an O vacancy with added 2 H near the interface of amorphous Al2O3 on amorphous SiO2, 0.5 Å into the amorphous SiO2 from interface 1 | r²SCAN (remark: one site in one model; this method missed its lab check) | silicon-hydrogen bond length, charge state +2 1.465 Å | harmonic-approximation Si-H stretch wavenumber ν̃ at q = +2 2319 cm^-1 | anharmonic ν̃(Si–H) stretch, charge state +2 2260 cm^-1 | harmonic Si–D stretching frequency, charge state +2 1669 cm^-1 | anharmonic Si-deuterium stretching vibrational frequency in the +2 charge state 1638 cm^-1